DFT results

- β-Si3N4(0001) with 6.0 NH2 and 6.0 NH per nm², surface N atom (bonded to H and Si, and to Zr of the adsorbate; accepting an H bond from N, donating an H bond to N; 0.1 Å above the adsorbate-free surface's top heavy atom) beside the adsorbed product of the step N-H* + ZrCp(NMe2)3 → N-Zr(C5H5)(NMe2)2* + HNMe2, coverage 0.67 per nm²: HSE06 ΔSCF on r2SCAN+rVV10 geometries (remark: its lab check passed, but had no case like this; the product may have lower forms) binding energy E<sub>b</sub> of the nitrogen 1s level with respect to the vacuum level of the surface without adsorbates (calibrated to one measured line) 400.25 eV, E<sub>B</sub>(N 1s) − E<sub>B</sub>(substrate N 1s) -0.19 eV
- N on O's site in amorphous InGaZnO4 of low density (5.24 g/cm³), at an O site originally bonded to Ga at 1.81 Å, Ga at 1.86 Å, Zn at 2.00 Å, Fermi level at the conduction band minimum, against ½N2 and ½O2: r²SCAN (remark: a learned potential made the glass; not checked against measurements, and a related check on crystals missed; one site in one model; in a larger cell the conduction band may take its electrons) formation energy in charge state -1 4.54 eV
- adsorbate-free Ru (0001) facet, surface Ru atom (bonded to 9 Ru, and to N of the adsorbate; 0.1 Å above the adsorbate-free surface's top heavy atom) beside intact adsorbed SiMe3(NEt2), θ = 0.99 nm⁻²: r2SCAN on r2SCAN+rVV10 geometries ground-state partial charge on Ru from Bader analysis 0.05 e, Bader charge on core-ionised Ru, counting the hole's positive charge -0.21 e
- free-standing (001) slab of nonpolar orthorhombic (Pbcn) Hf<sub>0.5</sub>Zr<sub>0.5</sub>O<sub>2</sub> with 5 cation layers, pristine surface, alternating planes of hafnium and zirconium, indexed using lattice parameters 5.0, 5.7 and 5.2 Å: HSE06 on r2SCAN+rVV10 geometries (remark: not checked against measurements; the k-mesh can miss a band edge) VBM depth below the mean vacuum level of the two faces 7.53 eV, EA (average of both surfaces) 2.46 eV, theoretical energy gap (counting any surface states) 5.1 eV
- the gas-phase dissociation Rh(MeCp)(CO)⁺ → Rh(MeCp) + CO⁺: ωB97M-V//ωB97X-D3(BJ) (remark: not checked against measurements) 0 K dissociation energy 9.41 eV
- gaseous La(iPrCp), name: (isopropylcyclopentadienyl)lanthanum: r2SCAN-D4//ωB97X-D3(BJ) (remark: not checked against measurements) anion vertical electron detachment energy (VEDE) 0.62 eV
- α-quartz silicon dioxide (P3<sub>2</sub>21, No. 154), interstitial carbon atom, N↑ − N↓ equivalent to 1 μB at q = -1 and 0 μB at q = -2: HSE (remark: such energies were too low in their lab check) vertical absorption energy for exciting an electron from the defect at charge -2 to the conduction band 2.30 eV, vertical emission energy for radiative hole capture at charge state -2 5.52 eV
- aqueous cleavage of the Si-H bond of Si(BH3⁻)(SiH3)(OH)-H (a cluster model of silicon with boron) by F⁻, microsolvated by 3 extra waters, 1 mol/L etchant, associative route: B3LYP-D4/C-PCM (remark: this method missed its lab check; continuum solvation is poor at so high a charge) free energy rise between the two structures that determine the ωB97M-V barrier (25 °C) 120.8 kJ mol⁻¹
- the third transition state in the aqueous cleavage of the In-N bond of In(OH)F(H2O)-NHIn(OH)2(H2O) (a cluster model of InN) by HF2⁻, 3 further explicit waters, etchant at 1 mol/L, a path on which the metal first binds the new group; at this point: In-N breaks: ωB97M-V/SMD//B3LYP-D4 In-N Wiberg bond order (bond to the leaving group) 0.10, IAO charge on the central In atom 1.62 e, IAO partial charge of the leaving nitrogen atom -1.03 e
- Si_3≡Si• near SiO<sub>2</sub> on Si<sub>0.75</sub>Ge<sub>0.25</sub>(001) strained to the Si lattice, 0.8 Å deep in Si<sub>0.75</sub>Ge<sub>0.25</sub>, measured from interface 2: HSE (remark: one site in one model; this method failed its lab check on Si and SiC) Franck–Condon (vertical) charge transition level, 0 → -1, above the Si<sub>0.75</sub>Ge<sub>0.25</sub> valence band edge 0.89 eV, E<sub>rel</sub> (q: 0 → -1, after the vertical transition) 0.20 eV, Franck–Condon (vertical) charge transition level, -1 → 0, above the Si<sub>0.75</sub>Ge<sub>0.25</sub> valence band edge 0.37 eV, E<sub>rel</sub> (q: -1 → 0, after the vertical transition) 0.31 eV, ΔQ = (Σ m<sub>i</sub> ΔR_i²)^½ between charge states 0 and -1 2.4 amu^½ Å
- tin in place of an tantalum atom in amorphous Ta<sub>50</sub>Si<sub>20</sub>N<sub>30</sub>, averaged over sites: RPBE on r2SCAN geometries (remark: not checked against measurements; a learned potential made the glass) substitutional energy with respect to bulk tin and bulk tantalum 2.47 eV
- m-hafnium dioxide, hydrogen-nitrogen pair (H<sub>i</sub>–N<sub>i</sub>), charge +1, spin 1/2, about C1 symmetry, nucleus: Hf with 7 O at 2.07 to 2.29 Å and 1 N at 2.69 Å, 2.69 Å from the atom with the most spin: PBEsol on HSE06 geometries (remark: this charge is never the stable one) atomic spin population (Voronoi partitioning) 0.000 electrons
- metal-ferroelectric-metal stack of (001)-oriented P4mm KNbO<sub>3</sub> and Ir(001) electrodes at zero bias, 17 cation planes thick, ending in NbO2, fcc Ir strained to fit the film, abrupt single-domain model: r2SCAN+rVV10 (remark: not checked against measurements; sensitive to the k-mesh; carriers spilled into the film in r2SCAN+rVV10, so barriers and fields reflect a pinned band edge, not the interface) through-thickness electric field in the film (positive along P, negative against it) -2.3 MV/cm
- clean NiAl(110) slab, N atom (bonded to 2 H, and to Al and Ni of the surface) of intact adsorbed NH2, θ = 1.08 nm⁻²: r2SCAN ΔSCF on r2SCAN+rVV10 geometries (remark: its lab check passed, but had no case like this) N 1s core-level binding energy (CLBE, Fermi-level reference, aligned to one measured peak) 398.00 eV
- 3C-SiC crystal (F-43m) with 1.8×10²¹ antimony atoms per cubic centimeter incorporated on 3.7% of its carbon sites, neutral dopants in a periodic supercell, undoped r2SCAN lattice parameters, without SOC: TASK on r2SCAN geometries (remark: not checked against measurements; the valence band edge is ill-defined) E<sub>v</sub>(doped) − E<sub>v</sub>(undoped) for the lowest sublevel of the split edge -0.344 eV, spectral weight in the lowest-energy level arising from valence band edge splitting 59 %, doping-induced shift of the second-lowest sublevel of the split valence band edge 0.784 eV, Bloch spectral weight of the second level of the split VBM in order of increasing energy 36 %
- Re(0001) with its terrace covered by 1.0 Br per nm², etch step *ReBr2 + *Br → ReBr3(g) (the Re is an adatom, and takes Br from the terrace), 1.05 nm² surface cell: RPBE//r2SCAN+rVV10 (remark: not checked against measurements; the open-shell product is less sure) energy of the desorbed gaseous product relative to its adsorbed state 3.85 eV, E<sub>des</sub> (from the most stable adsorbed form found) 3.90 eV
- bare (110) face of tungsten, reaction SiMe2(C2H4CF3)(NMe2) → SiC6H13NF3* + CH3* (SiMe2(C2H4CF3)(NMe2) = (dimethylamino)dimethyl(3,3,3-trifluoropropyl)silane), 1.13 nm² supercell: optB88-vdW//r2SCAN+rVV10 (remark: r2SCAN+rVV10 missed its lab check on barriers) activation energy from the adsorbed state 1.04 eV, apparent barrier (transition state vs. separated reactants) -0.26 eV
- an N dangling bond (backed by three Ga) near the interface of HfO2 on GaN(0001), 1.1 Å into the GaN from interface 2, the N face, (000-1), of GaN against HfO2, total charge 0, reaction: N• + H2 → N-H + H: LC-ωPBE (remark: one path at one site in one model; the released atom ends up bonded, not free; may include a change elsewhere in the stack; the start is hardly a minimum; not checked against measurements) activation barrier in the forward direction 0.10 eV, ΔE<sub>rxn</sub> -1.34 eV
- V_O + H near the interface of a-SiO<sub>2</sub> on a-InGaZnO<sub>4</sub>, 6.4 Å into the a-InGaZnO<sub>4</sub> from interface 1: HSE (remark: one site in one model; not checked against measurements) detachment energy of hydrogen as a free atom, with the charge state staying at +1 3.30 eV
- tungsten disilicide (WSi<sub>2</sub>) (I4/mmm, No. 139), tantalum diffusing by the vacancy mechanism, W-site substitutional–vacancy pair, vacancy also on the W site: r²SCAN (remark: this method missed its lab check; may not be converged with the cell's size; a structure wasn't relaxed in its final electronic state; an upper bound) activation energy for diffusion with a frozen-in vacancy concentration 7.18 eV
- 4H-SiC(0001), with one OH on each top Si atom, ordered monolayer of the silanetriol C12H28O3Si (O-H* + R-Si(OH)3 → O-Si(OH)2R* + H2O, R = dodecyl), coverage 3.49 molecules nm⁻², 2 per surface cell: optB88-vdW on rev-vdW-DF2 geometries (remark: not checked against measurements; on the hexagonally stacked one of this polytype's two terraces; the silanes aren't cross-linked) ΔE<sub>rxn</sub> per molecule (vs uncoated surface + gas, negative if favourable) -1.80 eV
- hafnon (hafnium orthosilicate), hafnium vacancy, N↑ − N↓ equivalent to 1 μB at q = +1 and 0 μB at q = 0: HSE (remark: such values missed their lab check) ΔE<sub>rel</sub> at q = +1, initial geometry q = 0 1.10 eV, Huang–Rhys factor on the q = +1 potential energy surface, starting from the q = 0 structure 26, 1D effective phonon energy ħΩ, charge +1, +1/0 CCD 34 meV, ΔE<sub>rel</sub> at q = 0, initial geometry q = +1 1.51 eV, Huang–Rhys factor on the q = 0 potential energy surface, starting from the q = +1 structure 32, 1D effective phonon energy ħΩ, charge 0, +1/0 CCD 42 meV
- otherwise H-covered Si(001)-2×1 with unrebonded SB steps, reaction PH2* + H* → PH* + H2(g) (elimination from an adsorbed fragment; the group's H leaves with the other site's H, and its P atom bonds to that site) at two neighbouring atoms of a step's edge (Si-PH2 and Si-H), 4.73 nm² cell: r2SCAN+rVV10 (remark: not checked against measurements) E<sub>act</sub> 2.28 eV, reverse reaction barrier relative to the adsorbed product state 1.13 eV
- bare bixbyite Y2O3(111), reaction YCl3(NH3)* + 3 H* (on O) → Y vacancy holding 3 H + YCl3(NH3)(g) at a top Y atom (originally bonded to 5 O), 1.94 nm² cell: RPBE//r2SCAN+rVV10 (remark: not checked against measurements; a state may be metastable) E<sub>des</sub>(etch product) 3.11 eV